First-principles data

We ran r2SCAN+rVV10 on a (11̄0) slab of Bi₁₄PdBr₁₆ (P1̄) and found that its IP is 6.07 eV. When CdMnSiO₅ (C2/c) is calculated with r²SCAN, the average volume per atom is 10.8 Å3/atom. We ran r²SCAN on IrPd₄In₅ (Cmmm) (remark: with spin-orbit coupling) and found that its energy relative to the most stable decomposition products is 37 meV atom⁻¹. We ran r²SCAN on LiSiON (Pca21) and found that its bulk modulus K is 112 GPa. We ran r²SCAN on CaTiTeO6 (Pna21) and found that its enthalpy of formation is -2.45 eV atom⁻¹. When Yb₅PtSe₄ (I4/m) is calculated with r2SCAN+rVV10, the enthalpy of formation is -1.98 eV atom⁻¹. We ran r²SCAN on a (321) slab of SrNi₂P₄ (I4/mmm) (spin polarisation off) and found that its specific surface energy is 0.78 J/m^2. When MoTe (P63/m) is calculated with DFT-LDA, the average volume per atom is 36.8 Å3/atom. When SrCaGaPN₄ (I4̄) is calculated with HSE, the enthalpy of formation is -0.91 eV atom⁻¹. We ran r²SCAN on Nb6Ni16Si7 (Fm-3m) and found that its mean energy for a set of vacant lattice sites is 1.68 eV. We ran HSE on Np2Te3 (Pnma) and found that its calculated smallest valence-to-conduction band separation at the same k-point is 0.62 eV. When a (112̄) slab of BaLa₂Ir₂H₁₂Te (C2/m) is calculated with r²SCAN (remark: perhaps lowered by a distortion), the specific surface energy is 0.51 J/m^2. When a (111) slab of hafnium pyrovanadate (HfV₂O₇) (C2) is calculated with r²SCAN (remark: perhaps lowered by a distortion), the specific surface energy is 0.95 J/m^2. We ran r²SCAN on NaSrGaO₃ (Cc) and found that its enthalpy of formation is -2.33 eV atom⁻¹. We ran a learned potential, on a structure that the potential relaxed and DFT didn't on KPtGa6 (P4/mmm) and found that its volume after relaxation with a machine-learning interatomic potential instead of DFT is 19.82 Å3/atom, its MLIP formation energy (MLIP-relaxed structure, no DFT relaxation) is -0.324 eV atom⁻¹ and its machine-learned force field energy above the hull of competing phases (MLFF-optimised geometry, not optimised by DFT) is 13 meV atom⁻¹. We ran r2SCAN+rVV10 on a (103) slab of HgZn₄BeTe₆ (P4̄2₁m) and found that its specific surface energy is 0.42 J/m^2.